Computed values

compound	space group	theory	DOS near EF (about ±0.4 eV) [states/eV per atom]
Cd4InGaO6	P2/m	revPBE+D3(BJ)	0.161